DFT results

SevenNet-l3i5 (machine-learned potential) predicts that CsKAgInBr6 in F-43m (remark: doubtful: the cell and its end members may not have kept one structure) has a mixing energy relative to Cs2AgInBr6 and K2AgInBr6 in the Fm-3m structure of 0.549 meV per atom.